Calculated properties

With PBEsol, we obtain for Sr₃AlNbO₇ (space group #107) an atomic volume of 13.0 Å3/atom.
Calculations on Si₃Fe (space group #225) with AM05 yield an atomic volume of 11.9 Å3/atom.